Computed values

formula, space group, case, method, remark, result
monoclinic Pb₂Ti₄O₉F₂, "C2/m, #12", "neutral v_O (site 4 of 5), relative to the pure elements, supercell of 34 atoms", r2SCAN meta-GGA, -, defect formation enthalpy ΔHf 5.72 eV
Al3NPAs, P1, "C substituting for N (site 2 of 2), 1 in 4", r2SCAN meta-GGA, -, length of lattice vector a 3.595 Å; b 6.095 Å; c-axis length 9.650 Å; mean dopant–neighbour distance over the 4 closest atoms 2.008 Å; per-atom volume change ΔV/V0 0.017 %
rhombohedral Sc₂InGaN₄, "R3m, #160", "neutral v_Ga, relative to the pure elements, supercell of 32 atoms", HSE06 hybrid DFT, doubtful: it includes the strain energy of another functional's geometry, defect formation enthalpy ΔHf 6.44 eV
orthorhombic LaInSe₂, "Pmc2₁, #26", -, r2SCAN0, -, calculated energy gap 1.17 eV